Q: What does DFT-PBE give for monoclinic VW2SiGe5 in Cm, monoclinic (remark: doubtful: it includes the strain energy of another functional's geometry)?
A: The formation energy is -0.04 eV/atom.

Task: estimate the MACE-MPA-0 (machine-learned potential) result for tetragonal Hf2TiCN2 in I4/mmm, tetragonal.
Answer: formation energy -1.57 eV/atom

Task: estimate the DFT-PBEsol result for Sr3HfVO7 in I4mm.
Answer: formation energy -3.09 eV/atom

Q: What does PBE+U give for orthorhombic Cu2CoVF7 (copper cobalt vanadium fluoride) in Imma, orthorhombic?
A: The formation energy is -2.16 eV/atom.

Q: What does DFT-PBEsol give for rhombohedral Co3InO6 (cobalt indium oxide) in R3, rhombohedral?
A: The formation energy is -1.20 eV/atom.

Task: estimate the DFT-PBE result for LaTi2NbO7 in Cmcm.
Answer: formation energy -2.92 eV/atom

Task: estimate the PW91 result for an ultrathin sheet of CuC2N2Se2 (remark: doubtful: it includes the strain energy of another functional's geometry).
Answer: formation energy 0.36 eV/atom

Q: What does DFT-PBEsol give for In2Si2O7 in C2/m?
A: The formation energy is -2.35 eV/atom.

Q: What does DFT-r2SCAN give for Ir3Ni3Cd8 in C2/m (remark: doubtful: it includes the strain energy of another functional's geometry)?
A: The formation energy is 0.12 eV/atom.

Q: What does SevenNet-l3i5 (machine-learned potential) give for orthorhombic HfGe2SiO8 in Pmmm, orthorhombic?
A: The formation energy is -2.20 eV/atom.

Task: estimate the DFT (LDA) result for monoclinic AgCuMn2As2 (silver copper manganese arsenide) in Pm, monoclinic (remark: doubtful: it includes the strain energy of another functional's geometry).
Answer: formation energy 0.06 eV/atom

Task: estimate the vdW-DF-cx result for tetragonal KLaSn2O6 (potassium lanthanum tin oxide) in P4/mmm, tetragonal (remark: doubtful: it includes the strain energy of another functional's geometry).
Answer: formation energy -2.35 eV/atom